Computed values

At the r2SCAN on r2SCAN+rVV10 geometries level, the reaction Ti-O + H2O → Ti-OH + H-O of one molecule with one Ti-O bond in amorphous TiSi2O6 (at the bond with the lowest transition state found) (remark: barely checked against measurements; a learned potential made the glass; probably about 0.2 eV too low, to judge by coupled cluster on molecules; the search is unsure in glasses with a metal) shows a transition-state energy above the molecule's lowest state beside the bond of 0.51 eV.
At the optB88-vdW//rev-vdW-DF2 level, SiCl2 adsorbed on Cu(111) (remark: the same calculation in rev-vdW-DF2 missed its lab check on binding energies) shows a Gibbs adsorption energy within the harmonic approximation at 200 °C and 10 Pa of -0.61 eV, a Gibbs adsorption energy within the harmonic approximation at 300 °C and 10 Pa of -0.36 eV and a Gibbs adsorption energy within the harmonic approximation at 400 °C and 10 Pa of -0.12 eV.
At the rev-vdW-DF2//r2SCAN+rVV10 level, the reaction O-H* + AlMe2(OiPr) → O-AlMe(OiPr)* + CH4 (first ligand exchange) on α-cristobalite SiO2(101) with 4.9 single silanols per nm² (1.63 nm² cell) (remark: r2SCAN+rVV10 missed its lab check on barriers) shows an E_a from the adsorbed state of 0.54 eV, an apparent activation energy (TS relative to the separated reactants) of -0.90 eV and a reverse barrier from the adsorbed products of 2.21 eV.
According to r2SCAN ΔSCF on r2SCAN+rVV10 geometries, a B atom (bonded to 3 Cl, and to N of the surface) of intact adsorbed BCl3 on AlN(0001), with NH2 on three in four of the top Al atoms and NH3 on the rest (coverage 1.00 per nm²) (remark: not checked against measurements; the slab has an unscreened polarization field) has a XPS chemical shift of B 1s vs. B bonded to 3 Cl in BCl₃(g) of -3.45 eV, a B 1s XPS shift due to initial-state effects, relative to B with 3 bonded Cl neighbors in BCl₃ vapor of -1.99 eV and a final-state term of ΔBE(B 1s) vs. gas-phase BCl₃ (reference B bonded to 3 Cl) of -1.46 eV.
According to PBE0-D3(BJ)/SMD//B3LYP-D4, the aqueous cleavage of the Si-O bond of Si(OH)2F-OSiH3 (a cluster model of SiO2) by HF with acetic acid (3 further explicit waters, etchant at 1 mol/L, its parts already together, associative path) (remark: this method missed its lab check; the change with temperature is unreliable) has a per-bond log10 TST rate (rate in s⁻¹) for 1 M preassociated etchant at T = 80 °C of 4.9.
According to r2SCAN-D4//ωB97X-D3(BJ), the gas-phase dissociative ionization e⁻ + ZnMe(CF3) → ZnMe + CF3⁺ + 2 e⁻ (remark: not checked against measurements) has a thermochemical onset at 0 K of 12.11 eV.
According to RPBE//r2SCAN+rVV10, the etch step *NbOCl2 + *Cl → NbOCl3(g) (the Nb is an adatom, and takes Cl from the terrace) on Nb(110) with 0.8×10¹⁴ cm⁻² Cl adsorbed on the terrace (1.23 nm² cell) (remark: not checked against measurements) has an energy of reaction with the products at infinite separation of 3.06 eV, a ΔE to the adsorbed final state, prior to desorption of 0.41 eV, a desorption energy of the volatile product of 2.65 eV, a reaction energy with the product kept adsorbed in its lowest-energy geometry found of 0.22 eV and an E_des (from the most stable adsorbed form found) of 2.84 eV.
According to r2SCAN+rVV10, the band of the rock of OH2 bonded to Zr (mixed with the wag of OH2 bonded to Zr; bend of OH bonded to two Zr; one mode per cell) on hydroxylated m-ZrO₂(1̄11) surface (coverages in nm⁻²: terminal OH 2.3, bridging OH 2.3, H₂O 2.3) (1.3 nm² cell) (remark: not checked against measurements) has a per-cell infrared absorption intensity for light polarized normal to the surface of 76 km/mol.
According to harmonic transition-state theory on r2SCAN+rVV10//rev-vdW-DF2, NBN(a) → BN(a) + N(a) on the Ru(0001) facet (remark: the same calculation in rev-vdW-DF2 missed its lab check on barriers) has a lg(k_fwd/s⁻¹) at 200 °C of -0.1, a lg(k_fwd/s⁻¹) at 300 °C of 2.2, a lg(k_fwd/s⁻¹) at 400 °C of 3.9 and a lg(k_rev/s⁻¹) at 300 °C, site-normalised, unit coverages of -2.0.
At the DFT (r2SCAN) level, R3m-structured InGaZnO₄ with 7.7×10²⁰ Sb atoms per cubic centimeter in place of 6.25% of its Zn atoms (crystal with Ga and Zn in separate layers, periodic array of neutral dopants, at the undoped r2SCAN lattice, site symmetry m, no spin-orbit coupling) (remark: the same calculation in HSE06 missed its lab check) shows a computed E_g(doped) − E_g(undoped), taken between host-like band edges of 0.461 eV.
According to HSE06 on r2SCAN geometries, an O atom (bonded to 2 In and 2 Zn; 2.91 Å from the defect) at interstitial H (charge -1; as a hydroxyl; nearest metals Zn at 2.3 Å, Zn at 2.3 Å, Ga at 2.5 Å, Ga at 2.8 Å and In at 3.0 Å) in amorphous In-Ga-Zn-O (In:Ga:Zn = 1:1:2) (remark: such values missed their lab check; a learned potential made the glass; metals trap two of the electrons, and in HSE06 such forms are almost never as stable as charge +1) has a ¹⁷O C_Q of -1.01 MHz.
At the r2SCAN-D4//ωB97X-D3(BJ) level, the gas-phase dissociative electron attachment e⁻ + CH2=CMeCOOMe → CH3OCO + CH3CCH2⁻ (parent molecule: methyl methacrylate) (remark: not checked against measurements) shows a thermochemical onset at 0 K of 3.61 eV.